When RbK₂H₂F (I4/mmm) is calculated with MS1, the electron effective mass is 0.86 m_e.
When NaLaHfSnO₆ (R3) is calculated with WC, the electron effective mass is 0.56 m_e.